DFT results

Within r²SCAN, TiMo3Ga2C2(11-20) surface (space group P3m1) (7.6 Å thick) is found to have a density of states N(E) averaged over approximately E_F ± 0.2 eV of 0.604 states/eV per atom.

Within r²SCAN, PdAu4Ag4 (space group I4/mmm) is found to have a density of states N(E) averaged over approximately E_F ± 0.2 eV of 0.236 states/eV per atom.

The (11-20) surface of V2GaC (space group R3m) (7.2 Å film) was studied in PBEsol, where its density of states N(E) averaged over approximately E_F ± 0.2 eV equals 0.772 states/eV per atom.

Within optB88-vdW, the (110) surface of Mo2RuCu (space group P4mm) (9.0 Å film) is found to have a density of states N(E) averaged over approximately E_F ± 0.2 eV of 0.987 states/eV per atom.

ordered TaNiGe0.5Si0.5(010) surface (space group Pmc2_1) (14.1 Å thick) was studied in PBEsol, where its density of states N(E) averaged over approximately E_F ± 0.2 eV equals 0.761 states/eV per atom.

The (10-10) surface of Nb2CuZn3 (space group P63/mmc) (8.7 Å film) was studied in r²SCAN, where its density of states N(E) averaged over approximately E_F ± 0.2 eV equals 0.550 states/eV per atom.

KSr2RuO5(010) surface (space group Immm) (9.1 Å thick) was studied in PBEsol (remark: not the ground state), where its density of states N(E) averaged over approximately E_F ± 0.2 eV equals 0.469 states/eV per atom, its spin polarisation of the electronic states near the Fermi level equals 18.44 % and its largest atomic spin magnetic moment equals 0.860 μB.

The (11-20) surface of Ag4CuIn (space group P3m1) (5.9 Å film) was studied in r²SCAN (remark: doubtful), where its density of states N(E) averaged over approximately E_F ± 0.2 eV equals 0.355 states/eV per atom.

Within PBEsol, Sc5ZrRh4(110) surface (space group P4/mmm) (9.0 Å thick) (remark: doubtful) is found to have a density of states N(E) averaged over approximately E_F ± 0.2 eV of 0.762 states/eV per atom.

The (110) surface of InSn2Sb (space group I-42d) (9.3 Å film) was studied in mBEEF, where its density of states N(E) averaged over approximately E_F ± 0.2 eV equals 0.194 states/eV per atom.

ZrIrCuAl (space group F-43m) was studied in PBEsol, where its density of states N(E) averaged over approximately E_F ± 0.2 eV equals 0.710 states/eV per atom, its avg. Fermi velocity v_F equals 3.427 10⁵ m/s, its G_VRH equals 36.13 GPa, its modulus of elasticity (Hill average) equals 101.6 GPa, its C11 equals 212.2 GPa and its C12 equals 164.9 GPa.

Ca2Fe2Ge2N (space group C2/m) was studied in r²SCAN, where its density of states N(E) averaged over approximately E_F ± 0.2 eV equals 0.449 states/eV per atom.

Within HISS, Hf3Ti2TaN6(010) surface (space group C2/m) (9.3 Å thick) is found to have a density of states N(E) averaged over approximately E_F ± 0.2 eV of 0.278 states/eV per atom.

Within r²SCAN, CaCo4As2(001) surface (space group P4_2/mnm) (9.0 Å thick) is found to have a density of states N(E) averaged over approximately E_F ± 0.2 eV of 0.623 states/eV per atom, a spin polarisation of the electronic states near the Fermi level of -36.93 % and a largest atomic spin magnetic moment of 1.845 μB.

The (10-10) surface of HfCu2Al (space group P63/mmc) (7.2 Å film) was studied in PBEsol, where its density of states N(E) averaged over approximately E_F ± 0.2 eV equals 0.555 states/eV per atom.

Within r²SCAN, the (101) surface of Nb4NiP (space group P4/mcc) (7.7 Å film) is found to have a density of states N(E) averaged over approximately E_F ± 0.2 eV of 0.940 states/eV per atom.

Within PBEsol, RhCoNiAl3 (space group P4mm) is found to have a density of states N(E) averaged over approximately E_F ± 0.2 eV of 0.448 states/eV per atom, a spin polarisation of the electronic states near the Fermi level of 11.84 %, a G_VRH of 95.47 GPa, a modulus of elasticity (Hill average) of 245.3 GPa, a C11 of 275.7 GPa and a C12 of 141.3 GPa.

The (0001) surface of Pt2AuTe3 (space group P-3m1) (5.1 Å film) was studied in r²SCAN+SOC, where its density of states N(E) averaged over approximately E_F ± 0.2 eV equals 0.322 states/eV per atom.

Within r²SCAN+rVV10, Fe3As(111) surface (space group Pm-3m) (8.3 Å thick) is found to have a density of states N(E) averaged over approximately E_F ± 0.2 eV of 0.620 states/eV per atom, a spin polarisation of the electronic states near the Fermi level of -52.60 % and a largest atomic spin magnetic moment of 3.014 μB.

Within PBEsol, CaInN(100) surface (space group P4/nmm) (10.9 Å thick) is found to have a density of states N(E) averaged over approximately E_F ± 0.2 eV of 0.155 states/eV per atom.

Within HISS, TiTaIr2(110) surface (space group P4/mmm) (6.1 Å thick) is found to have a density of states N(E) averaged over approximately E_F ± 0.2 eV of 0.638 states/eV per atom.

Within PBEsol, the (100) surface of BaZrIr (space group P4/nmm) (14.0 Å film) is found to have a density of states N(E) averaged over approximately E_F ± 0.2 eV of 1.085 states/eV per atom.

Within PBEsol, the (10-10) surface of Nb2Co3Sn (space group P63/mmc) (8.6 Å film) is found to have a density of states N(E) averaged over approximately E_F ± 0.2 eV of 1.303 states/eV per atom.

Within PBEsol, GdPdSb2(101) surface (space group P4/nmm) (8.0 Å thick) is found to have a density of states N(E) averaged over approximately E_F ± 0.2 eV of 0.751 states/eV per atom, a spin polarisation of the electronic states near the Fermi level of -20.96 % and a largest atomic spin magnetic moment of 6.945 μB.